DFT results

When free holes in Cd<sub>4</sub>SeS<sub>3</sub> [R3m, rhombohedral] is calculated with r2SCAN + spin-orbit coupling, the Seebeck coefficient at 300 K (doping 1e+18 per cm³) is 452 μV/K, the Seebeck coefficient at 300 K (doping 1e+19 per cm³) is 256 μV/K, the Seebeck coefficient at 300 K (doping 1e+20 per cm³) is 86 μV/K and the Seebeck coefficient at 300 K (doping 1e+21 per cm³) is 35 μV/K.
When As<sub>2</sub>Se<sub>3</sub> [P-1, triclinic] is calculated with HSE06 + spin-orbit coupling, the undoped conductivity over relaxation time (900 K) is 6e-05 ×10¹⁸ per Ω m s.
We ran r2SCAN+rVV10 on barium erbium silver selenide (BaErAgSe<sub>3</sub>) [Cmcm, orthorhombic] and found that its mean on site force constant (Ag) is 73 N/m, its mean on site force constant (Ba) is 60 N/m, its mean on site force constant (Er) is 100 N/m and its mean on site force constant (Se) is 96 N/m.
When holes in ScGa7N8 [Cm] is calculated with HSE06 + spin-orbit coupling, the Seebeck coefficient at 300 K (doping 1e+18 per cm³) is 632 μV/K, the Seebeck coefficient at 300 K (doping 1e+19 per cm³) is 436 μV/K, the Seebeck coefficient at 300 K (doping 1e+20 per cm³) is 250 μV/K and the Seebeck coefficient at 300 K (doping 1e+21 per cm³) is 101 μV/K.
We ran r2SCAN and r2SCAN+rVV10 on potassium praseodymium sulfide (KPrS<sub>2</sub>) [R-3m, rhombohedral] and found that its static dielectric constant is 12.
We ran HSE06 + spin-orbit coupling on conduction electrons in barium strontium titanium oxide (BaSr<sub>3</sub>Ti<sub>4</sub>O<sub>12</sub>) [P4/mmm, tetragonal] and found that its Seebeck coefficient at 300 K (doping 1e+18 per cm³) is -588 μV/K, its Seebeck coefficient at 300 K (doping 1e+19 per cm³) is -391 μV/K, its Seebeck coefficient at 300 K (doping 1e+20 per cm³) is -205 μV/K and its Seebeck coefficient at 300 K (doping 1e+21 per cm³) is -75 μV/K.
When La<sub>2</sub>Zr<sub>2</sub>O<sub>5</sub>Se<sub>2</sub> [I4/mmm, tetragonal] is calculated with r2SCAN, the energy above hull is 15 meV/atom, the cohesive energy is 6.83 eV/atom and the density is 5.60 g/cm³.
We ran r2SCAN + spin-orbit coupling on conduction electrons in titanium tin oxide (Ti<sub>9</sub>SnO<sub>20</sub>) [C2/m, monoclinic] and found that its Seebeck coefficient at 600 K (doping 1e+18 per cm³) is -792 μV/K, its Seebeck coefficient at 600 K (doping 1e+19 per cm³) is -594 μV/K, its Seebeck coefficient at 600 K (doping 1e+20 per cm³) is -396 μV/K and its Seebeck coefficient at 600 K (doping 1e+21 per cm³) is -199 μV/K.
When lutetium molybdenum oxide (LuMoO<sub>4</sub>) [C2/c, monoclinic] (T = 300 K) is calculated with r2SCAN+U, the lattice thermal conductivity within one 100 nm grain (a) is 4.4 W/(m K), the lattice thermal conductivity within one 100 nm grain (b) is 3.4 W/(m K) and the lattice thermal conductivity within one 100 nm grain (c) is 4.4 W/(m K).
When Chevrel-phase Mo<sub>3</sub>S<sub>4</sub> is calculated with r2SCAN, the electron phonon coupling lambda is 1.32, the three lowest branches share of lambda is 25 %, the superconducting temperature is 16 K, the superconducting temperature anisotropic is 16 K, the superconducting temperature by McMillan's formula is 16 K and the superconducting temperature by Allen and Dynes formula is 17 K. In the lab, Mo3S4 (R-3) shows a superconducting temperature of 1.85 K (Mo6PbS8 type).
We ran r2SCAN + spin-orbit coupling on barium tin telluride (Ba<sub>2</sub>SnTe<sub>3</sub>) [C2/c, monoclinic] and found that its undoped Seebeck coefficient with scattering by density of states (900 K) is -1062 μV/K.
When NaSrP [P-62m] is calculated with r2SCAN+rVV10 and r2SCAN, the strongest Raman line is 93 cm-1, the strongest Raman line percent of area is 31, the strongest Raman line efficiency is 370 ×10⁻⁹ per cm per sr, the total Raman efficiency is 1200 ×10⁻⁹ per cm per sr and the mean electronic permittivity is 6.70.
We ran HSE06 + spin-orbit coupling on MgHfNi2Bi2 [I-42d] and found that its undoped Seebeck coefficient with scattering by density of states (300 K) is 436 μV/K, its undoped Seebeck coefficient with scattering by density of states (600 K) is 223 μV/K and its undoped Seebeck coefficient with scattering by density of states (900 K) is 152 μV/K.
When yttrium magnesium vanadium sulfide (Y<sub>3</sub>Mg<sub>2</sub>VS<sub>8</sub>) [R-3m, rhombohedral] is calculated with r2SCAN, the isochoric specific heat at 298 K is 0.509 J/(g K).
When Al<sub>5</sub>C<sub>3</sub>N [P6<sub>3</sub>/mmc, hexagonal] (T = 600 K) is calculated with r2SCAN, the median free path (heat carriers) is 6.9 nm, the median speed (heat carriers) is 5.2 km/s and the median lifetime (heat carriers) is 1.5 ps.
We ran r2SCAN+U and HSE06 on CaLaFeCrO<sub>6</sub> [Pc, monoclinic] and found that its largest longitudinal e is 0.71 C/m², its largest longitudinal d is 3.4 pC/N, its largest shear d is 5.8 pC/N, its size of hydrostatic d is 0.9 pC/N, its largest longitudinal g is 8.0 mV m/N and its largest thickness coupling k2 is 0.4 %.